DFT results

10 µm of 4H-C, doped to 1e16 cm⁻³ by DFT-PBEsol => mixing energy relative to the binary end members 9.4 meV/atom
BaMgPt [P4/nmm] by r2SCAN+rVV10 => average volume per atom 26.5 Å^3/atom
NaMgCl₃ [R3̄, no. 148] by DFT-HSE06 => calculated min. direct gap 6.87 eV
EuBe2As2 [P-3m1], face: (0 0 1) by r2SCAN+rVV10, with faces that PET-OMat relaxed and DFT didn't => formation energy of a 5 nm nanoparticle (slabs relaxed with an MLIP only) -0.702 eV/atom
Cd₃Zn₂S₅ [C2, no. 5] by r2SCAN+rVV10 => heat of formation -0.85 eV/atom
Pd₄PtSnP [P4/mmm, no. 123] by DFT-r2SCAN => calculated E_g 0.00 eV
niobium arsenide [I4₁md, no. 109], (105) surface plane by DFT-r2SCAN => E_surf 1.99 J/m^2
Pb₂Cu₂Ge₃O₉ [P3, no. 143] by HSE06+D3 => calculated E_g 2.30 eV